a-InGaZnO₄ (low density, 4.75 g/cc), Zn atom (bonded to 4 O; 2.74 Å from the defect) at interstitial H (charge +1; as a hydroxyl; nearest metals Zn at 2.4 Å, Ga at 2.5 Å, Zn at 2.7 Å, Zn at 3.3 Å and Zn at 3.3 Å) by LAK on r²SCAN geometries (remark: such values missed their lab check; a learned potential made the glass; includes a lasting rearrangement of the glass) -> quadrupole coupling C_Q of ⁶⁷Zn 25.6 MHz